{"compound": "Zr-doped InAs (F-43m, 5.6×10²⁰ cm⁻³, 3.12% of In sites substituted)", "system": "periodic array of neutral dopants, at the undoped r2SCAN+rVV10 lattice, site symmetry 222, no spin-orbit coupling", "method": "LAK on r2SCAN geometries", "remark": "not checked against measurements; another form is close in energy, and other methods may prefer it; dopant states pin the Fermi level, so the carrier count is an estimate", "CBM weight on Zr [%]": 0.5, "minority-spin CBM minus majority-spin CBM [eV]": 0.010}